First-principles data

## InCuPdZr in F-43m
GGA-PBEsol results
ΔEf: -0.52 eV atom⁻¹

## ErRu2GaC in Cmcm
r²SCAN results
remark: doubtful: it includes the strain energy of another functional's geometry
ΔEf: -0.59 eV atom⁻¹